Computed values

At the HSE06 level, Ba₃Mg₃SbAs₂H₃ (R3, rhombohedral) (remark: doubtful: it includes the strain energy of another functional's geometry) shows an alloy formation enthalpy from the P3m1 parent compounds BaMgAsH and BaMgSbH of 3.523 meV/atom.
According to N12, Ba₃Mg₃Sb₂AsH₃ (R3, rhombohedral) (remark: doubtful: it includes the strain energy of another functional's geometry) has an alloy formation enthalpy from the P3m1 parent compounds BaMgAsH and BaMgSbH of 2.597 meV/atom.